Calculated properties

Within PBEsol on HSE06 geometries, N in an interstitial position (Nᵢ) in zinc blende silicon carbide (3C polytype, charge 0, spin 1/2, about C2v symmetry, nucleus: Si with 1 N at 1.70 Å and 3 C at 1.85 to 1.90 Å, 2.52 Å from the atom with the most spin, mean of 2 alike) (remark: the isotropic part lacks core polarization) is found to have an isotropic HFCC of ²⁹Si of -80.3 MHz and an anisotropic ²⁹Si hyperfine constant b (A∥ = a + 2b) of -4.55 MHz.

Interstitial Nb in diamond cubic Si [Fd-3m] (charge +2, spin 3/2, about Td symmetry, nucleus: Si with 4 Si at 2.35 to 2.36 Å, 6.1 Å from the atom with the most spin, mean of 24 alike) was studied in DD-PBE0 on HSE06 geometries (remark: sensitive to the k-mesh; the isotropic part lacks core polarization), where its isotropic HFCC of ²⁹Si equals -1.48 MHz and its anisotropic ²⁹Si hyperfine constant b (A∥ = a + 2b) equals -0.33 MHz.

Within DD-PBE0 on HSE06 geometries, a vacancy–F defect pair (Vac_Ge–Fᵢ) in zinc blende Si₀.₅Ge₀.₅ (an ordered alloy, charge -1, spin 1, about Cs symmetry, nucleus: Si with 4 Ge at 2.39 to 2.40 Å, 2.39 Å from the atom with the most spin, mean of 2 alike) (remark: the isotropic part lacks core polarization) is found to have an isotropic HFCC of ²⁹Si of -5.97 MHz and an anisotropic ²⁹Si hyperfine constant b (A∥ = a + 2b) of -1.43 MHz.

Within PBEsol on HSE06 geometries, Ti at the Si position (Ti_Si) in sinoite (disilicon dinitride oxide) (charge -1, spin 1/2, about C1 symmetry, nucleus: Si with 1 O at 1.63 Å and 3 N at 1.67 to 1.74 Å, 3.02 Å from the atom with the most spin) (remark: the isotropic part lacks core polarization) is found to have an isotropic HFCC of ²⁹Si of -19.8 MHz and an anisotropic ²⁹Si hyperfine constant b (A∥ = a + 2b) of -1.26 MHz.

A Sn–O defect pair (Sn_Si–Oᵢ) in alpha-quartz silica [P3₂21] (charge +1, spin 1/2, about C1 symmetry, nucleus: Si with 4 O at 1.58 to 1.74 Å, 2.32 Å from the atom with the most spin) was studied in DFT-HSE06 (remark: the isotropic part lacks core polarization), where its isotropic HFCC of ²⁹Si equals 11.5 MHz and its anisotropic ²⁹Si hyperfine constant b (A∥ = a + 2b) equals -0.74 MHz.

Within PBEsol on HSE06 geometries, Y at the Si position (Y_Si) in β-silicon nitride (charge 0, spin 1/2, about Cs symmetry, nucleus: Si with 4 N at 1.71 to 1.75 Å, 1.73 Å from the atom with the most spin) (remark: the isotropic part lacks core polarization) is found to have an isotropic HFCC of ²⁹Si of 17.1 MHz and an anisotropic ²⁹Si hyperfine constant b (A∥ = a + 2b) of -0.21 MHz.

Within PBEsol on HSE06 geometries, B on Si's site in HfSiO4 [I41/amd] (charge 0, spin 1/2, about Cs symmetry, nucleus: Si with 4 O at 1.62 to 1.63 Å, 3.2 Å from the atom with the most spin) (remark: the isotropic part lacks core polarization) is found to have an isotropic HFCC of ²⁹Si of 1.73 MHz and an anisotropic ²⁹Si hyperfine constant b (A∥ = a + 2b) of -0.26 MHz.